Computed values

With DFT-r2SCAN, we obtain for the GaN–a-Mg0.9Hf0.1O0.67N0.29 interface (remark: a learned potential made the glass) a gate insulator density ρ_ins of 3.838 g/cm³ and a high-frequency dielectric constant of the insulator of 3.735. With r²SCAN+rVV10, we obtain for C15 NdMg2(100)/tetragonal CdGeAs2(101) a minimum interfacial distance of 2.62 angstrom and an interface dipole Δ of -1.59 eV.